Calculated properties

compound & symmetry & system & method & remark & net magnetization [μB/atom] & experimental value \\
\hline
SmIr₃B (samarium iridium boride) & Pm-3m, cubic & -0.75% biaxial strain in the (001) plane & TM & - & 1.00 & - \\
Ni-Cu compound Ni₂Cu & P-3m1, trigonal & -0.75% biaxial strain in the (0001) plane & revTPSS & doubtful: the cell isn't fully relaxed & 0.32 & - \\
Fe-Pt-Pd-Ir compound FePtPd₃Ir₃ & Pmm2, orthorhombic & spins up-up-down & r2SCAN meta-GGA & - & 0.18 & - \\
GdAgOS & P4/nmm & on the lattice of GdAgOSe & DFT (PBEsol) & - & 1.75 & - \\
MnNiF6 & R-3 & - & PBEsol+SOC & - & 0.62 & saturation moment per atom = 0.569 μB (LiSbF6 type, 4.2 K, magnetization vs 1/H) \\
UPd2Ga2 & I4/mmm & - & PBEsol+SOC & - & 0.00 & - \\
Sr4V3O10 & I4/mmm & - & mBEEF & not the ground state & 0.18 & - \\
Co2Al2Cu3 & I4mm & - & SOGGA & - & 0.26 & - \\
cubic lanthanum ferrite & Pm-3m, cubic & - & rev-vdW-DF2 & - & 0.53 & LaFeO3 (orthorhombic perovskite, Pnma): saturation moment per atom = 0.0088 μB (single crystal, in a saturating field, weak ferromagnetic moment of canted antiferromagnet, bulk) \\
Sc₃Mn₂PtGe₃ (scandium manganese platinum germanide) & Amm2, orthorhombic & spins ferromagnetic & DFT (PBEsol) & - & 0.42 & - \\
V₃Se₄ (vanadium selenide) & P-1, triclinic & +2.25% uniaxial strain along [100], other dimensions held & HSE06 hybrid DFT & doubtful & 0.00 & - \\
MnFe₆Ge₆ (manganese iron germanide) & P6/mmm, hexagonal & +2% uniaxial strain along [11-20], other dimensions held & DFT (PBEsol) & - & 0.94 & - \\
Sm4SbSe3 & I4/mmm & -2% biaxial strain in the (001) plane & HSE06 hybrid DFT & doubtful: the cells may be in different spin or electronic states, so their differences needn't come from the stated change & 2.88 & - \\
Fe7Ni & P2/m & - & r2SCAN meta-GGA & - & 2.38 & - \\
Pt3Ir2PdNi6 & Pmm2 & - & r2SCAN meta-GGA & - & 0.54 & - \\
HfFeBC & P4/nmm & +4.5% biaxial strain in the (001) plane & DFT (PBEsol) & not the ground state & 0.29 & - \\